Calculated properties

## the gas-phase reaction ReO3F → ReO3 + F
a collision-limit estimate on CCSD(T)//PBE0-D3(BJ) results
remark: not checked against measurements
log10 of an upper bound on the high-pressure rate constant in s⁻¹ (200 °C): -39.3
log10 of an upper bound on the high-pressure rate constant in s⁻¹ (300 °C): -29.4
log10 of an upper bound on the high-pressure rate constant in s⁻¹ (400 °C): -22.4

## (111)-oriented bixbyite In2O3 with a hydroxylated surface (bridging OH: 3.4 nm⁻²), band of the antisymmetric Hf-Cl stretch of Cl bonded to Hf (mixed with the skeletal bend at In bonded to six O; the higher in wavenumber of 2 such; one mode per cell) at the reacting site after the step O-H* + HfCl4 → O-HfCl3* + HCl, simulation cell of 1.8 nm²
r2SCAN+rVV10 results
remark: the product may have lower forms; less sure, as it couples to atoms that were held
share of the named motion in the band: 43 %

## reaction Ru(MeCp)2* + O* → Ru(MeCp)* + cyclo[C(CH3)(O)CHCHCHCH]* on Ru(0001)
r2SCAN+rVV10//rev-vdW-DF2 results
remark: this method puts whole depositions too far uphill
reaction energy (each species adsorbed separately): -0.84 eV

## Ni in Fm-3m, cubic, Cd solute atom at the (100) surface, unreconstructed vicinal (9 -1 1) surface, steps along [011], terrace width 11.0 Å, one Cd per 7.3 Å of step length, Cd substituting for a surface-layer Ni atom at the foot of the step
RPBE on rescaled PBEsol geometries results
magnetic moment of Cd: 0.0 μB

## rupture by the aqueous OH⁻ anion of the silicon-silicon bond in the Si(OSiH3)(SiH3)2-SiH3 cluster used to model silicon covered by its native oxide, 1 M etchant, 3 more waters treated explicitly, associative channel
ωB97M-V/SMD//B3LYP-D4 results
remark: this method missed its lab check; the change with temperature is unreliable; rough, as its top isn't a saddle
Gibbs energy barrier at 80 °C (largest rise from the reactants or any minimum reached first): 44.4 kJ/mol
log10 of the Eyring rate per bond in s⁻¹ (80 °C, 1 mol/L of etchant): 6.3

## a-In–Ga–Zn–O with cation ratio In:Ga:Zn = 3:1:1, In atom (bonded to 6 O; to 5 O without the defect; 2.63 Å from the defect) at interstitial H (charge -1; as a hydroxyl; nearest metals Zn at 2.3 Å, Zn at 2.4 Å, Ga at 2.5 Å, Ga at 2.6 Å and In at 2.6 Å)
r²SCAN results
remark: not checked against measurements; a learned potential made the glass; it may ionize in a larger cell; metals trap two of the electrons, and in HSE06 such forms are almost never as stable as charge +1; without the cell's charged background, about 0.2 eV higher per unit of positive charge; with the core hole its sign may differ
initial-state In 1s binding-energy shift (relative to its element's mean in the defect-free film): 0.20 eV
initial-state In 1s binding-energy shift (relative to the same atom without the defect): -0.18 eV

## Si(110):H with one Si–H bond per top-layer atom, reaction Si-H* + AsH3 → Si-AsH2* + H2, A = 1.25 nm², P = 10 Pa
transition-state theory on rev-vdW-DF2//r2SCAN+rVV10 results
remark: not checked against measurements
log10 of the rate constant of desorption of the gaseous product in s⁻¹ (250 °C): 12.0

## amorphous In-Ga-Zn oxide (In:Ga:Zn = 4:2:3), O atom (bonded to 4 In; 3.23 Å from the defect) at an O vacancy (charge +2; the missing O was bonded to 2 In, 1 Ga and 1 Zn; nearest metals Zn at 1.8 Å, Ga at 2.5 Å, In at 2.6 Å, In at 2.7 Å and Zn at 3.5 Å)
r²SCAN results
remark: such values missed their lab check; a learned potential made the glass; the structure isn't a minimum in HSE06
quadrupole coupling C_Q of ¹⁷O: 1.30 MHz
field-gradient asymmetry η: 0.77

## zinc blende GaN with Er on 41.7% of the cation sites, stress-free, one quasi-random Ga28Er20N48 cell
GGA-PBEsol results
remark: not checked against measurements
energy relative to the wurtzite phase: 73.9 meV per formula unit

## zinc-blende ZnSe in F-43m, cubic, Si-for-Se substitution (SiSe)
HSE06 results
remark: a further charge may be stable
highest stable charge: 4 e
lowest stable charge: -2 e

## free-standing (110) slab of tetragonal (P42/nmc) Hf0.5Zr0.5O2 with 6 cation layers, hkl relative to a 3.6 Å × 3.6 Å × 5.2 Å cell, alternating Hf and Zr cation planes, each surface covered with 3 H2O per 26 Å² cell
r2SCAN+rVV10 results
remark: this method missed its lab check
surface energy (mean of both faces, relative to the crystal and free H2O at 0 K): -0.63 J/m2
energy change from the bare film (per H2O taken up, negative if favorable): -1.539 eV

## Cu in Fm-3m, cubic, free-standing (110) slab, 0.88 nm thick,, 7 ML thick
r²SCAN results
remark: this method missed its lab check on elements' work functions
work function: 4.31 eV

## SiH3Cl on Co/Si-terminated CoSi(100)
detailed balance with unit sticking on optB88-vdW//rev-vdW-DF2 results
remark: the same calculation in rev-vdW-DF2 missed its lab check on binding energies
log10 of the desorption rate constant in s⁻¹ (200 °C): 1.3
log10 of the desorption rate constant in s⁻¹ (300 °C): 3.9
log10 of the desorption rate constant in s⁻¹ (400 °C): 5.8

## rutile TiO2 with 1 Ti replaced by Al and 1 by Ta in a supercell of 8 formula units, most stable configuration found, pseudomorphic (110) film on SnO2, Cm symmetry, parent rutile axes a ≤ b, monodomain, 0 K, fixed strain
LDA results
remark: the same calculation in r2SCAN+rVV10 missed its lab check; a very soft mode makes the permittivity uncertain normal to the film; functionals give different space groups; for one orientation of the dopants; the cell is polar, so this may be a frozen ferroelectric's response; undoped rutile TiO2 comes out much too soft
lowest principal static permittivity: 37.0
middle principal static permittivity: 78.2
highest principal static permittivity: 116

## hydroxylated monoclinic ZrO2(-111) with 4.5×10¹⁴ cm⁻² bridging OH groups, reaction O-H* + Hf(NMe2)4 → O-Hf(NMe2)3* + HNMe2 (first ligand exchange), surface supercell of 1.33 nm²
r2SCAN+rVV10 results
H-N distance at the transition state (a bond that the reaction forms): 1.40 Å
Hf-O distance at the transition state (a bond that the reaction forms): 2.27 Å
O-H distance at the transition state (a bond that the reaction breaks): 1.16 Å
Hf-N distance at the transition state (a bond that the reaction breaks): 2.27 Å
lower bound on the transition state's imaginary frequency: 703 cm-1

## asymmetric 51.7° grain boundary (6 -8 5)/(2 0 -1) (Σ25) in bcc Mo
LAK + Landauer transport results
remark: the same calculation in r2SCAN missed its lab check
specific resistance: 1.00 fΩ m²
mean electron reflection probability (incident from the (6 -8 5) grain): 53.6 %
mean electron reflection probability (incident from the (2 0 -1) grain): 53.9 %
Landauer conductance per area: 0.5357 ×10¹⁵ S/m²

## bare (010) surface of β-Ga2O3, reaction Ga* + SiF4(g) → [1 Si in Ga's place, with 1 F adsorbed]* + GaF3(g) at a top Ga atom (originally bonded to 3 O), cell area 1.37 nm²
ωB97M-V//r2SCAN+rVV10 results
remark: not checked against measurements; the surface is metastable, as it has a lower form
reaction energy of the conversion: 0.15 eV

## InGaZnO4 in P2/m, Sn on In's site next to a vacancy of In, Ga and Zn ordered in rows, charge -1, spin 1/2, on the In site with 6 O at a mean 2.19 Å and the In site with 6 O at a mean 2.19 Å, about C1 symmetry, nucleus: In with 6 O at 2.13 to 2.22 Å, 5.06 Å from the atom with the most spin
HSE06 results
quadrupole coupling eQVzz/h of ¹¹⁵In: 153 MHz
field-gradient asymmetry η: 0.78
net spin on the atom (in its Voronoi cell): 0.000 electrons

## (001)-oriented SrRuO3/P4mm-PbTiO3/SrRuO3 heterostructure with RuO2-terminated electrodes under short-circuit boundary conditions, 17 cation planes thick, ending in PbO, cubic perovskite SrRuO3 strained to fit the film, abrupt single-domain model, with Sr in place of all the outermost cations at its top interface, polarized away from the top interface
HSE06 band edges on the r2SCAN+rVV10 line-up results
remark: this method missed its lab check; sensitive to spin; a band edge is near the Fermi level in r2SCAN+rVV10, so carriers may spill into the film
electron barrier (interface that the polarization points away from): 2.15 eV
electron barrier (interface that the polarization points toward): 0.67 eV
hole barrier (interface that the polarization points away from): 0.70 eV
hole barrier (interface that the polarization points toward): 2.18 eV

## single gas-phase pair of neutral Si and Co atoms, lowest state identified, atoms colliding head-on, vs. initial relative kinetic energy
scalar-relativistic LDA results
remark: not checked against measurements
distance of closest approach (at 1000 eV): 0.4522 Å
distance of closest approach (at 3000 eV): 0.3001 Å

## interstitial C at the Σ9 (221)[1-10] symmetric tilt grain boundary in fluorite CoSi2, 2.36 solute atoms/nm²
r2SCAN + Landauer transport results
remark: this method missed its lab check on pure metals' clean boundaries; may not be converged
specific resistance added to the clean boundary's: -0.37 fΩ m²
specific resistance: 1.62 fΩ m²
mean electron reflection probability: 56.8 %
Landauer conductance per area: 0.3511 ×10¹⁵ S/m²

## Ta in Im-3m, coherent twin boundary on (112), after sliding sideways from the ideal structure, under 3% compressive strain along the plane's normal, counting the work against that constant stress
r²SCAN results
remark: not checked against measurements
fault energy: 286 mJ/m²

## anatase TiO2 with 1 La for Ti and 1 Ta for Ti in 16 formula units, lowest arrangement found, stress-free, space group C2, the ideal anatase cell's axes a ≤ b
GGA-PBEsol results
remark: not checked against measurements; the cell is polar, so this may be a frozen ferroelectric's response; includes local shifts around the defects
ionic polarization from formal charges: 3.4 μC/cm²

## gaseous Mo(iPrCp)2H, name: hydridobis(isopropylcyclopentadienyl)molybdenum
B2GP-PLYP-D3(BJ)//ωB97X-D3(BJ) results
remark: not checked against measurements; a ground state's spin is unsure
adiabatic ionization energy (the cation is rearranged): 5.61 eV